Computed values

Formula; Symmetry; Method; Result
AsCo2O6; Pnn2, No. 34; r2SCAN+U; cell volume per atom 9.1 Å^3/atom
Cr4O11; C2/m; r2SCAN+U; "ρ 2.81 g/cc; formation energy with respect to competing phases 74 meV per atom"
Na2O2·2H2O; C2/m, No. 12; r2SCAN+rVV10; "ρ 2.13 g/cc; formation energy with respect to competing phases 71 meV per atom; cohesive energy per atom 3.46 eV atom⁻¹"
Sc3CNF2; R3m; r2SCAN+rVV10; "ρ 3.91 g/cc; formation energy with respect to competing phases 35 meV per atom; cohesive energy per atom 6.41 eV atom⁻¹"